Simulation summary

1. clean (100) surface of MgO, one impact of a neutral 50 eV Ar atom, along the surface normal, aimed 0.1 Å off the outermost atom (O), line of flight 0.09 Å from O at the top and 0.10 Å from Mg 2.1 Å down from the top, substrate at 0 K: RPBE molecular dynamics (remark: not checked against measurements; one trajectory, not a mean) number of broken bonds remaining in the slab 0.00
2. (2×1)-reconstructed Si0.5Ge0.5(100) surface with every dimer atom capped by a single H, one impact of a neutral 25 eV Ar atom, polar angle 0°, aim 0.1 Å from highest Si, trajectory clearing H at 1.4 Å above the top by 0.50 Å and Si at the top by 0.10 Å, T_slab = 0 K: r2SCAN molecular dynamics (remark: not checked against measurements; a longer run might end differently; not converged with the k-mesh; one trajectory, not a mean) number of unrestored bonds in the slab between the remaining atoms, after relaxing 6, number of bonds created between the surviving slab atoms after relaxation 10
3. fluorinated m-HfO2(-111) slab with F coverage of 18.3 nm⁻², one impact of a neutral 5 eV Cl atom, polar angle 0°, aim 0.1 Å from highest Hf, trajectory clearing F at 1.8 Å above the top by 0.54 Å and Hf at the top by 0.10 Å, T_slab = 0 K: r2SCAN molecular dynamics (remark: not checked against measurements; one trajectory, not a mean) number of broken bonds remaining in the slab 0.00
4. bare (100) face of W, one impact of a neutral 25 eV He atom, perpendicular impact, aimed 0.55 Å laterally from a surface W atom at the very top and 1.49 Å from a deeper W atom 1.5 Å beneath the top, 0 K slab: RPBE molecular dynamics (remark: not checked against measurements; the slab relaxed to another structure in this functional; one trajectory, not a mean) number of broken bonds remaining in the slab 0.00